r²SCAN+D3(BJ)-ATM predicts that an indium atom occupying a zinc lattice site in Au$_{2}$ZnAt$_{4}$ (P$\bar{4}$2m) (on 1 of 4 sublattice sites) has a substitution energy E$_{sub}$ of 0.7 eV.
DFT-r2SCAN gives In substituting for Al in double perovskite Sr2AlTaO6 (Fm-3m) (1 in 4) (remark: doubtful: two programs disagree under PBEsol) a substitution energy E$_{sub}$ of 5.1 eV.
DFT-r2SCAN predicts that Sn substituting for Bi in PtPd4Bi (C2/m) (1 in 6) has a substitution energy E$_{sub}$ of -1.0 eV.
DFT-r2SCAN predicts that a bismuth atom occupying a tin lattice site in ScFe$_{2}$SnO$_{6}$ (R3) (on 1 of 4 sublattice sites) (remark: doubtful) has a substitution energy E$_{sub}$ of 1.2 eV.
r²SCAN+rVV10 predicts that Te substituting for Cl in Na2H4BO4Cl (P4/nmm) (1 in 4) has a substitution energy E$_{sub}$ of 4.6 eV.
SG4 predicts that a magnesium atom occupying an indium lattice site in La$_{4}$InGa$_{2}$ (R$\bar{3}$m) (on 1 of 4 sublattice sites) (remark: doubtful: it includes the strain energy of another functional's geometry) has a substitution energy E$_{sub}$ of 0.6 eV.
r²SCAN+SOC gives a mercury atom occupying a gallium lattice site (next to 4 As) in In$_{2}$Ga$_{2}$As$_{3}$Sb (Pmm2) (on 1 of 8 sublattice sites) a substitution energy E$_{sub}$ of 1.0 eV.
DFT-PBEsol predicts that an erbium atom occupying an indium lattice site in InGa$_{5}$P$_{3}$As$_{3}$ (P3m1) (on 1 of 4 sublattice sites) has a substitution energy E$_{sub}$ of -1.0 eV.
N12 predicts that a tin atom occupying a polonium lattice site in Hg$_{2}$PoTe (P4/mmm) (on 1 of 8 sublattice sites) (remark: doubtful: it includes the strain energy of another functional's geometry) has a substitution energy E$_{sub}$ of 0.1 eV.
optB88-vdW gives a lutetium atom occupying a hafnium lattice site (site 3 of 4) in Hf$_{4}$SSe$_{3}$Te$_{4}$ (Pm) (on 1 of 8 sublattice sites) (remark: doubtful: it includes the strain energy of another functional's geometry) a substitution energy E$_{sub}$ of -0.5 eV.
MS-PBEl predicts that Hf substituting for Ta (13-fold site) in Ta3Mn (P4/mmm) (1 in 24) (remark: doubtful: it includes the strain energy of another functional's geometry) has a substitution energy E$_{sub}$ of 0.2 eV.
DFT-r2SCAN gives a vanadium atom occupying a titanium lattice site (site 4 of 4) in HfTi$_{7}$N$_{8}$ (C2/m) (on 1 of 21 sublattice sites) a substitution energy E$_{sub}$ of 1.6 eV.